First-principles data

According to r²SCAN, strontium tin oxide (Sr2SnO4) (space group Cmce) (-3% biaxial strain parallel to (100), zero out-of-plane strain) has a lowest ω_opt(Γ) (< 0 if imaginary) of 35.57 cm⁻¹. At the PET-OMat-S (machine-learned potential) level, intermetallic Zr2RuHg (space group P4/mmm) shows a lowest ω_opt(Γ) (< 0 if imaginary) of 72.65 cm⁻¹. According to CHGNet 0.3.0 (machine-learned potential), strontium nickel silicide (SrNiSi) (space group P4/nmm) ((001) biaxial strain, ε = +1%) (remark: doubtful: it relaxed to a cell whose proportions differ from the given one's by over 8%) has a lowest ω_opt(Γ) (< 0 if imaginary) of -102.6 cm⁻¹. At the SevenNet-0 (machine-learned potential) level, Li3TaS3Te (space group R3m) shows a lowest ω_opt(Γ) (< 0 if imaginary) of 66.09 cm⁻¹. At the LDA level, ScAgIn2 (space group Fm-3m) shows a lowest ω_opt(Γ) (< 0 if imaginary) of 93.49 cm⁻¹. According to HSE06, ZrAu4 (space group I4/m) has a lowest ω_opt(Γ) (< 0 if imaginary) of 76.79 cm⁻¹. According to MACE-MPA-0 (machine-learned potential), PbB2GeO6 (space group R-3) (keeping the CaB2GeO6 lattice) has a lowest ω_opt(Γ) (< 0 if imaginary) of 107.8 cm⁻¹. At the r²SCAN+rVV10 level, ZrMoSe4 (space group P-6m2) (on the lattice of TiMoSe4) shows a lowest ω_opt(Γ) (< 0 if imaginary) of 23.64 cm⁻¹. According to SG4, Pb3Sn3S2Se4 (space group P-3m1) has a lowest ω_opt(Γ) (< 0 if imaginary) of 33.86 cm⁻¹. At the PET-OMAD-S (machine-learned potential) level, CGe3Si (space group Imm2) shows a lowest ω_opt(Γ) (< 0 if imaginary) of 73.23 cm⁻¹. At the PET-OMAD-S (machine-learned potential) level, intermetallic TaMoPd2 (space group Cmmm) shows a lowest ω_opt(Γ) (< 0 if imaginary) of 81.48 cm⁻¹. According to EAM (force field), α-Co (space group P63/mmc) has a lowest ω_opt(Γ) (< 0 if imaginary) of 163.5 cm⁻¹. According to r²SCAN+D3(BJ), β-GaSe (space group P63/mmc) (at p = 0.5 GPa) (remark: doubtful: the differences between the cells may be largely numerical noise or rounding) has a lowest ω_opt(Γ) (< 0 if imaginary) of 27.78 cm⁻¹. At the r²SCAN level, Cd3Sn3S2Se4 (space group P-3m1) (keeping the Pb3Sn3S2Se4 lattice) shows a lowest ω_opt(Γ) (< 0 if imaginary) of -92.19 cm⁻¹. At the HSE06+D3 level, C3BrN (space group P21/m) (on the lattice of C3ClN) shows a lowest ω_opt(Γ) (< 0 if imaginary) of 12.57 cm⁻¹. At the PET-MAD-S 1.6+D3(BJ) (machine-learned potential) level, Bi2OS2 (space group P4/nmm) shows a lowest ω_opt(Γ) (< 0 if imaginary) of 22.45 cm⁻¹. According to r²SCAN, potassium scandium niobium oxide (KSc2NbO6) (space group R3) has a lowest ω_opt(Γ) (< 0 if imaginary) of 128.2 cm⁻¹, an ε_∞ (isotropic average) of 4.234, a directionally averaged long-wavelength refractive index of 2.058 and a Δn (n_e − n_o) of -0.061. According to r²SCAN, indium gallium selenide (InGa2Se2) (space group R3m) has a lowest ω_opt(Γ) (< 0 if imaginary) of 62.30 cm⁻¹. According to MACE-MPA-0+D3(BJ) (machine-learned potential), β-oxalic acid (C2H2O4) (at p = 3 GPa) (remark: doubtful: it relaxed to a cell whose proportions differ from the given one's by over 8%) has a lowest ω_opt(Γ) (< 0 if imaginary) of 34.73 cm⁻¹. At the GGA-PBEsol level, intermetallic ScLaPt2Al2 (space group P-3m1) shows a lowest ω_opt(Γ) (< 0 if imaginary) of 70.11 cm⁻¹. At the SevenNet-0 (machine-learned potential) level, MgLaAg2Zn2 (space group P-3m1) shows a lowest ω_opt(Γ) (< 0 if imaginary) of 51.59 cm⁻¹. According to HSE06, ordered Mg0.5Hg0.5S0.75Se0.25 (space group R3m) ((11-20) biaxial strain, ε = -3%) has a lowest ω_opt(Γ) (< 0 if imaginary) of 21.15 cm⁻¹. At the rVV10 level, Hf2GeS4Se2 (space group Cm) shows a lowest ω_opt(Γ) (< 0 if imaginary) of -53.65 cm⁻¹. According to SOGGA11, RuRhCdSn (space group F-43m) has a lowest ω_opt(Γ) (< 0 if imaginary) of 138.8 cm⁻¹. At the HSE06 level, rock-salt ZnO (+0.5% uniaxial deformation along [001]) shows a lowest ω_opt(Γ) (< 0 if imaginary) of 217.6 cm⁻¹. According to HSE06, sodium gold iodide (Na3AuI2) (space group I4/mmm) has a lowest ω_opt(Γ) (< 0 if imaginary) of 23.90 cm⁻¹. According to PET-OMat-S (machine-learned potential), ordered LiIn0.75Ga0.25 (space group P4/mmm) (remark: doubtful: it relaxed to a cell whose proportions differ from the given one's by over 8%) has a lowest ω_opt(Γ) (< 0 if imaginary) of 53.67 cm⁻¹. At the GGA-PBEsol level, palladium silicide (PdSi) (space group P4/nmm) shows a lowest ω_opt(Γ) (< 0 if imaginary) of 135.8 cm⁻¹. At the r²SCAN+rVV10 level, h-BN (space group P63/mmc) (under uniaxial strain of +1.5% in the [1-100] direction, other dimensions fixed) shows a lowest ω_opt(Γ) (< 0 if imaginary) of 53.31 cm⁻¹. At the GGA-PBEsol level, V2Rh3 (space group Immm) (at 12 GPa) shows a lowest ω_opt(Γ) (< 0 if imaginary) of 101.4 cm⁻¹. According to PET-OMat-S (machine-learned potential), AgZnInS3 (space group Cm) has a lowest ω_opt(Γ) (< 0 if imaginary) of 36.92 cm⁻¹. At the r²SCAN level, GeSn4C (space group Cm) (at p = 4.5 GPa) shows a lowest ω_opt(Γ) (< 0 if imaginary) of 25.30 cm⁻¹.